DFT results

C10H10BiN11 in Cmc21
functional: r2SCAN+rVV10
per-atom electron population of the occupied Bi(6s) states: 1.9
occupied Bi 6s band center relative to the valence band maximum: -9.00 eV
per-atom electron population of the occupied Bi(6p) states: 1.6
occupied Bi 6p band center relative to the valence band maximum: -4.57 eV
per-atom electron population of the occupied C(2p) states: 2.9
occupied C 2p band center relative to the valence band maximum: -5.22 eV

CaScZrIr2 in I-4m2
functional: r²SCAN
ρλ along the worst axis: 27.5 ×10⁻¹⁶ Ω m²

PdIr2Mg8 in Immm
functional: r²SCAN
nearest-neighbour bond length d(Mg–Ir): 2.71 Å
shortest Mg–Mg distance: 2.72 Å
nearest-neighbour bond length d(Mg–Pd): 2.82 Å

CrVO4 in Imma
functional: r2SCAN+U
electron effective mass along [100]: 1.2 m_0
electron effective mass me* along the c direction: 1.3 m_0
electron m* (∥ b): 24 m_0

CaYPt2P2 in P-3m1
functional: r²SCAN
PDOS(EF) of calcium 3d orbitals per eV per atom of Ca: 0.081
PDOS(EF) of yttrium 4d orbitals per eV per atom of Y: 0.17
PDOS(EF) of platinum 5d orbitals per eV per atom of Pt: 0.15
PDOS(EF) of phosphorus 3p orbitals per eV per atom of P: 0.18

VCeF6 in C2/m
functional: r2SCAN+U
electron density-of-states effective mass: 5.4 m_0
300 K effective density of conduction-band states NC: 3.2e+20 per cm³
energy separation to the next conduction band of the same spin: 1.26 eV
separation between the spin-up and spin-down conduction band minima: 1.23 eV
DOS effective mass m*_DOS (holes): 39 m_0
300 K effective density of valence-band states NV: 6.2e+21 per cm³

angelellite (Fe4O11As2)
functional: r2SCAN+U
per-atom electron population of the occupied O(2p) states: 5.1
occupied O 2p band center relative to the valence band maximum: -3.02 eV

Ni2MgSc in Fm-3m
functional: r²SCAN
per-atom electron population of the occupied Sc(3d) states: 2.1
centroid of the occupied Sc 3d PDOS (EF = 0): -2.19 eV
per-atom electron population of the occupied Ni(3d) states: 9.0
centroid of the occupied Ni 3d PDOS (EF = 0): -1.87 eV

W4LuNa5O16 in I41/a
functional: r²SCAN
nearest-neighbour bond length d(W–O): 1.76 Å
nearest-neighbour bond length d(Na–O): 2.29 Å
nearest-neighbour bond length d(Lu–O): 2.32 Å

CuLaSiN in P4/nmm
functional: r²SCAN
D(EF): 0.23 per eV per atom

Fe5Si3 in Pbam
functional: r²SCAN
plasma frequency: 1.87 eV
Fermi-surface rms average of vF: 1.67 ×10⁵ m/s
ρ·λ: 25.5 ×10⁻¹⁶ Ω m²
smallest principal plasma frequency: 1.47 eV
maximum plasma frequency: 2.44 eV
resistivity–mean free path product along the best axis: 15.6 ×10⁻¹⁶ Ω m²

FeCo3S8 in R-3
functional: r²SCAN
Co local moment: 1.06 μB
Fe local moment: -0.07 μB

MgSrBaSbP in Cmc21
functional: r2SCAN+rVV10
main component Vzz of the EFG tensor at Sb: -13.8 ×10²¹ V/m²
quadrupole asymmetry parameter for antimony: 0.43
absolute value of the nuclear quadrupole coupling constant of antimony: 182 MHz
max. NQR freq. (Sb): 52.7 MHz
main component Vzz of the EFG tensor at P: -2.99 ×10²¹ V/m²
quadrupole asymmetry parameter for phosphorus: 0.54

PuMnSrO6 in P-31c
functional: r2SCAN+U
per-atom electron population of the occupied O(2p) states: 4.7
occupied O 2p band center relative to the valence band maximum: -2.70 eV

AuSO4 in Pbca
functional: r2SCAN+rVV10
average QTAIM charge of Au: 1.00 e
average QTAIM charge of S: 4.02 e
average QTAIM charge of O: -1.25 e

SnZnAg in I4/mmm
functional: r²SCAN
computed band gap including spin-orbit coupling: 0.00 eV